DFT results

crystal	space group	case	theory	result
gallium arsenide	F-43m	phosphorus on the gallium sublattice at the As-core 30° Shockley partial dislocation, Burgers vector 1/6⟨112⟩, line along ⟨110⟩, glide plane (111), core structure: glide set, with its core atoms paired along the line, one defect per 16.0 Å of line	DFT-r2SCAN	P nearest-neighbour distance at the dislocation core (q = 0) 2.41 Å; net atomic charge of P at the dislocation core from Löwdin population analysis, charge state 0 0.13 e; lowest-energy site to core center distance (q = 0) 1.8 Å; excess Voronoi volume of its most stable site in the clean dislocation core, for charge state 0 8.4 %
gold	Fm-3m	phosphorus replacing gold at the 60-degree (1/2)⟨110⟩ dislocation, Burgers vector 1/2⟨110⟩, line along ⟨110⟩, glide plane (111), one defect per 8.7 Å of line	DFT-PBEsol	dNN(P) at the dislocation core 2.49 Å; Löwdin Q(P), core site -0.59 e; core-centre distance of the minimum-energy site 3.4 Å; ΔV/V (Voronoi) of its most favorable site in the clean core -1.3 %